compound	space group	system	functional	result
cubic Ir	No. 225	kink on the close-packed B-type step (triangular microfacet) on the (111) surface, non-reconstructed (13 15 7) vicinal model, 9.5 Å between kinks, 7.8 Å terraces	DFT (PBEsol)	reduction in kink energy due to relaxation 75 meV; number of extra broken bonds per kink relative to the straight step (3.25 Å cutoff) 1
hexagonal Ru	No. 194	step kink (close-packed steps, A/B alternating) on the (0001) surface, A/B step average, obtained from the unreconstructed kinked (-1 4 -3 25) surface with 8.3 Å terraces and a kink every 9.4 Å	DFT (PBEsol)	reduction in kink energy due to relaxation 19 meV; number of extra broken bonds per kink relative to the straight step (3.15 Å cutoff) 1
cubic Pt	No. 225	kink site along a close-packed A-type step edge (square microfacet) on the (111) face, non-reconstructed (15 13 23) vicinal model, 12.5 Å between kinks, 9.1 Å terraces	DFT (PBEsol)	reduction in kink energy due to relaxation 86 meV; number of extra broken bonds per kink relative to the straight step (3.32 Å cutoff) 1